DFT results

Compound & Space group & Theory & Remark & Result \\
\hline
(C$_4$H$_{10}$O$_2$N)Cl·H$_2$O & P1 & HSE06 & - & theoretical least direct gap 6.63 eV; theoretical band gap with spin-orbit coupling 6.60 eV \\
C₄H₆CdClN₂O₄P & P1̄ & HSE06 & - & theoretical least direct gap 4.26 eV; theoretical band gap with spin-orbit coupling 4.22 eV \\
CsNiInF$_6$ & Imma & r2SCAN+U & - & theoretical least direct gap 3.87 eV \\
NaYbCl$_4$ & P2/c & HSE06 & - & theoretical least direct gap 3.25 eV \\
AgZnAsS$_3$ & Cc & HSE06 & - & theoretical least direct gap 3.14 eV; theoretical band gap with spin-orbit coupling 2.87 eV \\
SrZn$_3$Ti$_4$O$_{12}$ & Im-3 & HSE06 & - & theoretical least direct gap 3.55 eV; theoretical band gap with spin-orbit coupling 3.55 eV \\
Cs2LiAlH6 & P-3m1 & HSE06 & - & theoretical least direct gap 3.79 eV; theoretical band gap with spin-orbit coupling 3.74 eV \\
C$_5$H$_6$Cl$_2$HgI$_2$N$_2$ & P-1 & r2SCAN+rVV10 & - & theoretical least direct gap 3.46 eV; theoretical band gap with spin-orbit coupling 3.25 eV \\
Cs$_3$AgCa$_2$F$_9$ & C2/m & HSE06 & - & theoretical least direct gap 2.61 eV \\
KNaNp$_2$Br$_8$ & P-1 & HSE06 & - & theoretical least direct gap 3.19 eV \\
C$_7$H$_7$N$_2$O$_8$Pr & P-1 & HSE06 & 4f levels left out & theoretical least direct gap 4.46 eV \\
Ra$_2$YbSbO$_6$ & Fm-3m & HSE06 & - & theoretical least direct gap 4.56 eV \\